Calculated properties

With r2SCAN, we obtain for Cd2P3I (space group C2/c, no. 15) a single-crystal elastic constant C44 of 28.5 GPa, a single-crystal elastic constant C55 of 23.6 GPa, a single-crystal elastic constant C66 of 34.8 GPa, a single-crystal elastic constant C15 of -2.7 GPa, a single-crystal elastic constant C25 of -2.8 GPa and a single-crystal elastic constant C35 of -3.2 GPa.
Calculations on VMo5Al2 (space group P-4m2, no. 115) with r2SCAN yield a single-crystal elastic constant C11 of 442 GPa, a single-crystal elastic constant C12 of 122 GPa, a single-crystal elastic constant C13 of 125 GPa, a single-crystal elastic constant C33 of 426 GPa, a single-crystal elastic constant C44 of 111 GPa and a single-crystal elastic constant C66 of 106 GPa.
Calculations on ThIrSb (space group F-43m) with r2SCAN+rVV10 yield a single-crystal elastic constant C11 of 229 GPa, a single-crystal elastic constant C12 of 85.3 GPa and a single-crystal elastic constant C44 of 32.2 GPa.
Calculations on NiAlW2O8 (space group P1, no. 1) with r2SCAN+U yield a single-crystal elastic constant C11 of 355 GPa, a single-crystal elastic constant C12 of 143 GPa, a single-crystal elastic constant C13 of 146 GPa, a single-crystal elastic constant C22 of 333 GPa, a single-crystal elastic constant C23 of 156 GPa and a single-crystal elastic constant C33 of 290 GPa.